Computed values

Task: estimate the SevenNet-0 (machine-learned potential) result for TlGa3Al2N6 (space group #156) (remark: without LO-TO splitting).
Answer: highest zone-center phonon frequency 725 cm-1